Calculated properties

Q: What does PBEsol give for Ce in a {Ca11Tb1}[Hf7Mg1](Al7Si5)O48 host?
A: The host lattice constant is 12.354 angstrom.

Task: estimate the VASP (LDA) result for Ce in a {Ca8Y4}[Hf8](Al12)O48 host.
Answer: host lattice constant 12.299 angstrom, photon energy of the emitted light 2.804 eV and vibrational broadening at room temperature 221 meV

Task: estimate the PBEsol result for {Lu9Y3}[Al8](Al12)O48:Ce.
Answer: host lattice constant 11.873 angstrom

Q: What does PBEsol give for Ce in a {Ca11Y1}[Al8](Si11Al1)O48 host?
A: The host lattice constant is 11.860 angstrom.

Task: estimate the VASP (PBE) result for {Y12}[Sc6Al2](Al12)O48:Ce.
Answer: host lattice constant 12.346 angstrom, photon energy of the emitted light 2.461 eV and vibrational broadening at room temperature 233 meV

Task: estimate the VASP (LDA) result for Ce in a {Lu12}[Al4Ga4](Al8Ga4)O48 host.
Answer: host lattice constant 11.841 angstrom and photon energy of the emitted light 2.634 eV

Task: estimate the VASP (LDA) result for {Lu6Y6}[Al4Mg2Sc2](Al5Ga5Si2)O48:Ce.
Answer: host lattice constant 11.966 angstrom, photon energy of the emitted light 2.551 eV and vibrational broadening at room temperature 231 meV